Crystal, System, Functional, Remark, Isotropic part of the ⁷⁵As hyperfine interaction [MHz], Axial component T of the As-75 hyperfine tensor (A∥ = a_iso + 2T) [MHz]
gallium monoarsenide (GaAs), "oxygen-sulfur pair (O_As–S_As), charge +1, spin 1/2, about Cs symmetry, nucleus: As with 4 Ga at 2.45 to 2.46 Å, 6.23 Å from the atom with the most spin, mean of 2 alike", PBEsol on HSE06 geometries, this charge is never the stable one; the isotropic part lacks core polarization; in a test radical the isotropic part was over 25% off the all-electron value, 42.1, 6.14